orthorhombic Fe2RhPt5 in Pbam was studied in r2SCAN, where its mean Bader charge (Fe) equals 1.01 e, its mean Bader charge (Rh) equals -0.03 e and its mean Bader charge (Pt) equals -0.40 e.
monoclinic K2TiSe3 in C2/c was studied in r2SCAN+rVV10, where its mean Bader basin volume (K) equals 22.4 Å³, its mean Bader basin volume (Ti) equals 10.5 Å³ and its mean Bader basin volume (Se) equals 40.1 Å³.
NiAl2S4 in Imma was studied in r2SCAN, where its shear modulus equals 38.1 GPa, its Young's modulus equals 100 GPa, its Poisson ratio equals 0.32, its density equals 3.27 g/cm³, its hydrostatic bulk modulus equals 91.2 GPa and its universal anisotropy index equals 1.3.
orthorhombic AgMgO2 in Cmmm was studied in r2SCAN, where its bulk over shear modulus equals 2.65, its longitudinal sound speed equals 5.96 km/s, its transverse sound speed equals 2.99 km/s, its mean sound speed equals 3.35 km/s, its Debye temperature equals 438 K and its minimum lattice thermal conductivity equals 1.3 W/(m K).
Within r2SCAN, tetragonal Cs2AgF4 in I4/mmm is found to have a formation energy of -2.31 eV per atom.
hexagonal Ba2Zn2SnSi in P-6m2 was studied in r2SCAN, where its nearest neighbours (Zn–Si) equals 2.61 Å, its nearest neighbours (Zn–Sn) equals 2.61 Å and its nearest neighbours (Ba–Zn) equals 3.53 Å.
Within r2SCAN, hexagonal LaSc2Ga6 in P6/mmm is found to have a states at the Fermi level of 0.42 per eV per atom.
orthorhombic Y3Co3Ni in Cmcm was studied in r2SCAN, where its states at the Fermi level per eV per atom of its element (Y 4d) equals 0.50, its states at the Fermi level per eV per atom of its element (Co 3d) equals 0.56 and its states at the Fermi level per eV per atom of its element (Ni 3d) equals 0.87.